We ran r2SCAN meta-GGA on BaHf(BO3)2 (R-3c) and found that its formation energy is -3.21 eV per atom.

When Zr2Zn (I4/mmm) is calculated with r2SCAN meta-GGA, the formation energy is -0.20 eV per atom.

When NaCrF4 (P21/c) is calculated with r²SCAN+U, the formation energy is -3.07 eV per atom.

When Ga2Se5 (C2) is calculated with vdW-DF3-opt2, the formation energy is -0.38 eV per atom.